First-principles data

## amorphous SiO₂ with 4.1 OH/nm², band of the rock of CH3 bonded to O (6 modes per cell) at the reacting site after the step O-H* + Si(nPr)(OMe)3 → O-Si(OMe)3* + C3H8, cell area 1.5 nm²
r²SCAN+rVV10 results
remark: such values missed their lab check in r2SCAN+rVV10; one small patch, and a learned potential made the glass; the product may have lower forms
intensity-weighted ⟨ν̃_harm⟩: 1202 cm⁻¹
harmonic wavenumber with deuterium substituted for hydrogen: 927 cm⁻¹